DFT results

## OH-terminated α-cristobalite SiO₂(101) (4.9 single silanols/nm²), etch step (*NH)(*O)2SiF + HF(g) + H2O(g) → (*O)2SiF2···*NH2 + H2O(g) (HF adding across the Si-N back bond, with H2O as the proton's relay; NH in place of one of the site's O neighbours), 1.63 nm² slab cell
transition-state theory on ωB97M-V//r2SCAN+rVV10 with a CCSD(T) cluster correction results
remark: r2SCAN+rVV10 missed its lab check on barriers
base-10 logarithm of the forward rate constant in s⁻¹ at 25 °C, with the adsorbed state as the initial state: -5.8
base-10 logarithm of the forward rate constant in s⁻¹ at 250 °C, with the adsorbed state as the initial state: 1.6
base-10 logarithm of the forward rate constant in s⁻¹ at 600 °C, with the adsorbed state as the initial state: 5.5

## otherwise clean Si(001)-2×1, with one Ge atom just under the site, reaction BH2* → BH* + H* (decomposition of an adsorbed fragment; the group's H moves to a surface Si atom that is three or more bonds from its site, and its B atom bonds to a surface Si atom that is two bonds from its site) at the two atoms of one dimer (Si-BH2 and Si-H), 2.36 nm² cell
transition-state theory on rev-vdW-DF2//r2SCAN+rVV10 results
remark: r2SCAN+rVV10 missed its lab check on barriers; a spin crossing wasn't calculated; a structure isn't fully relaxed; the path was followed in a higher electronic state; the surface rearranged as it relaxed
common logarithm of the reaction rate constant over the barrier (s⁻¹) at T = 400 °C: 0.7
common logarithm of the reaction rate constant over the barrier (s⁻¹) at T = 600 °C: 3.7
common logarithm of the reaction rate constant over the barrier (s⁻¹) at T = 800 °C: 5.6
common logarithm of the reaction rate constant over the barrier (s⁻¹) at T = 1000 °C: 6.9

## hydroxylated wurtzite ZnO(10-10), with 3.0 terminal OH, 3.0 bridging OH and 3.0 H2O per nm², reaction O-H* + ZrCl4 → O-ZrCl3* + HCl (first ligand exchange), in-plane supercell area 1.34 nm²
transition-state theory on RPBE//r2SCAN+rVV10 results
remark: r2SCAN+rVV10 missed its lab check on barriers; other bonds change too; the saddle may be that of another motion
base-10 logarithm of the rate constant (s⁻¹) at 100 °C, with the adsorbed state as the initial state: -2.5
base-10 logarithm of the rate constant (s⁻¹) at 200 °C, with the adsorbed state as the initial state: 0.5
base-10 logarithm of the rate constant (s⁻¹) at 300 °C, with the adsorbed state as the initial state: 2.5
base-10 logarithm of the rate constant (s⁻¹) at 400 °C, with the adsorbed state as the initial state: 3.9

## otherwise clean germanium (001)-(2×1) surface, reaction H* + H* → H2(g) (recombinative desorption) at the two atoms of one dimer (Ge-H and Ge-H), in-plane supercell area 2.56 nm²
transition-state theory on rev-vdW-DF2//r2SCAN+rVV10 results
remark: r2SCAN+rVV10 missed its lab check on barriers; a higher saddle may lie on the way; other bonds change too; the surface rearranged as it relaxed
common logarithm of the reaction rate constant over the barrier (s⁻¹) at T = 300 °C: -0.5
common logarithm of the reaction rate constant over the barrier (s⁻¹) at T = 400 °C: 1.6
common logarithm of the reaction rate constant over the barrier (s⁻¹) at T = 500 °C: 3.2

## NH₂- and H-passivated Si(100)-2×1 with one of each per dimer, lined up on opposite sides of the dimer row, reaction N-H* + ZrCl4 → N-ZrCl3* + HCl (first ligand exchange), A_cell = 1.18 nm²
transition-state theory on r2SCAN+rVV10 results
remark: this method missed its lab check on barriers; a higher saddle may lie on the way; the products lie above the transition state
log_10 k(100 °C) for barrier crossing by the adsorbed reactant (k in s⁻¹): -2.6
log_10 k(200 °C) for barrier crossing by the adsorbed reactant (k in s⁻¹): 0.5
log_10 k(300 °C) for barrier crossing by the adsorbed reactant (k in s⁻¹): 2.5
log_10 k(400 °C) for barrier crossing by the adsorbed reactant (k in s⁻¹): 4.0

## α-AlF₃(112̄0), ligand transfer F* + HCl → Cl* + HF, which hands Cl to a top Al atom (originally bonded to 5 F), 1.39 nm² slab cell
transition-state theory on r2SCAN+rVV10 results
remark: this method missed its lab check on barriers; a lower path may exist; the products lie above the transition state
base-10 logarithm of the forward rate constant in s⁻¹ at 150 °C, with the adsorbed state as the initial state: 8.1
base-10 logarithm of the forward rate constant in s⁻¹ at 250 °C, with the adsorbed state as the initial state: 9.1
base-10 logarithm of the forward rate constant in s⁻¹ at 350 °C, with the adsorbed state as the initial state: 9.7

## AlN(101̄0) surface with one NH₂ on every surface Al atom and one H on every surface N atom, etch step *Al + *NH2 + HF(g) + HF(g) → *Al-F + HF(g) + NH3(g) (HF turning NH2 into NH3, with a second HF as the proton's relay), A_cell = 0.93 nm²
transition-state theory on RPBE//r2SCAN+rVV10 results
remark: not checked against measurements; a higher saddle may lie on the way; the saddle covers only a later part of the step
log₁₀[k(25 °C)/s⁻¹] for crossing the barrier from the path's starting point: 0.0
log₁₀[k(250 °C)/s⁻¹] for crossing the barrier from the path's starting point: 5.3
log₁₀[k(600 °C)/s⁻¹] for crossing the barrier from the path's starting point: 8.1

## otherwise uncovered (101̄0) surface of GaN, reaction NH2* → NH* + H* (decomposition of an adsorbed fragment; the group's H moves to a surface N atom that is three or more bonds from its site, and its N atom bonds to a surface Ga atom that is two bonds from its site) at two bonded surface atoms (Ga-NH2 and N-H), in-plane supercell area 1.32 nm²
transition-state theory on RPBE//r2SCAN+rVV10 results
remark: r2SCAN+rVV10 missed its lab check on barriers
log₁₀ of the first-order rate constant for crossing the barrier from an intermediate, in s⁻¹, at 700 °C: 5.6
log₁₀ of the first-order rate constant for crossing the barrier from an intermediate, in s⁻¹, at 900 °C: 6.8
log₁₀ of the first-order rate constant for crossing the barrier from an intermediate, in s⁻¹, at 1100 °C: 7.7

## Co(0001) with 1.2 Cl per nm² on its terrace, etch step *CoCl + *Cl → CoCl2(g) (the Co is an adatom, and takes Cl from the terrace), 0.84 nm² cell
transition-state theory on rev-vdW-DF2//r2SCAN+rVV10 results
remark: not checked against measurements; a higher saddle may lie on the way; the products lie above the transition state
log10(k [s⁻¹]) of the activated step at 25 °C: 6.6
log10(k [s⁻¹]) of the activated step at 250 °C: 9.3
log10(k [s⁻¹]) of the activated step at 600 °C: 10.7

## β-Si3N4(0001) with 6.0 NH2 and 6.0 NH per nm², reaction N-SiH2Cl* + NH3 → N-SiH2(NH2)* + HCl (co-reactant's ligand exchange; following N-H* + SiH2Cl2 → N-SiH2Cl* + HCl; the grafted Si is bonded to one NH of the surface), 1.50 nm² cell
transition-state theory on HSE06-D3(BJ)//r2SCAN+rVV10 results
remark: r2SCAN+rVV10 missed its lab check on barriers; the products lie above the transition state
base-10 logarithm of the rate constant (s⁻¹) at 300 °C, with the adsorbed state as the initial state: 7.0
base-10 logarithm of the rate constant (s⁻¹) at 400 °C, with the adsorbed state as the initial state: 7.7

## hydroxylated α-Al₂O₃ substrate, (0001) face, bridging OH site density 15.3 nm⁻², reaction O-H* + O-Mg(C5H5)* → (O)2Mg* + CpH (later ligand exchange; following O-H* + MgCp2 → O-Mg(C5H5)* + CpH; the grafted Mg is bonded to one O and two OH of the surface), in-plane supercell area 1.37 nm²
transition-state theory on r2SCAN+rVV10 results
remark: this method missed its lab check on barriers; the products lie above the transition state
common logarithm of the reaction rate constant over the barrier (s⁻¹) at T = 100 °C: 2.0
common logarithm of the reaction rate constant over the barrier (s⁻¹) at T = 200 °C: 4.2
common logarithm of the reaction rate constant over the barrier (s⁻¹) at T = 300 °C: 5.7
common logarithm of the reaction rate constant over the barrier (s⁻¹) at T = 400 °C: 6.7

## Ir(111) with 1.0 O/nm² on the terrace, etch step *Ir + *O → IrO(g) (the Ir is an adatom, and takes O from the terrace), 1.02 nm² slab cell
transition-state theory on r2SCAN+rVV10 results
remark: not checked against measurements; a higher saddle may lie on the way; the products lie above the transition state
log10(k [s⁻¹]) of the activated step at 25 °C: 2.0
log10(k [s⁻¹]) of the activated step at 250 °C: 6.7
log10(k [s⁻¹]) of the activated step at 600 °C: 9.3

## otherwise H-covered Al0.25Ga0.75N(0001), reaction CH3* + H* → CH4(g) (recombinative desorption) at two neighbouring top atoms (Ga-CH3 and Ga-H), H on three top atoms in four, 1.04 nm² cell
transition-state theory on RPBE//r2SCAN+rVV10 results
remark: r2SCAN+rVV10 missed its lab check on barriers; one random arrangement of the alloy
common logarithm of the reaction rate constant over the barrier (s⁻¹) at T = 700 °C: 1.1
common logarithm of the reaction rate constant over the barrier (s⁻¹) at T = 900 °C: 3.1
common logarithm of the reaction rate constant over the barrier (s⁻¹) at T = 1100 °C: 4.6